Task: estimate the HSE06 result for V_Si near the interface of HfO2/SiO2 on Si(001) (on the Si side, 4.4 Å from interface 1 (SiO2 on the top (001) face of Si), site with 4 Si nearest neighbors) (remark: one site in one model; this method missed its lab check).
Answer: isotropic 29Si hyperfine splitting constant of the atom bearing the most spin density, in the -1 charge state -282.2 MHz

Q: What does HSE06 give for an O vacancy with added F near the interface of SiO2 on the (001) surface of Si (model 3) (5.6 Å into the a-SiO2 from interface 1) (remark: one site in one model; this method missed its lab check)?
A: The isotropic 29Si hyperfine splitting constant of the atom bearing the most spin density, in the 0 charge state is -1344.7 MHz.

Q: What does HSE06 give for an O vacancy defect near the interface of an amorphous SiO2 film with a β-Ga2O3(-201) substrate (at a depth of 3.1 Å in amorphous SiO2 from interface 2, 2-fold coordinated by Si) (remark: one site in one model; this method missed its lab check)?
A: The isotropic 29Si hyperfine splitting constant of the atom bearing the most spin density, in the +1 charge state is -1331.9 MHz.